* WNi2Al (space group Fm-3m, cubic), in the unit cell of WRu2Al: GGA-PBE average DOS within approximately ±0.2 eV of the Fermi level 0.768 states/eV per atom, ⟨vF⟩ 3.341 10⁵ m/s, maximum local spin moment 0.000 Bohr magnetons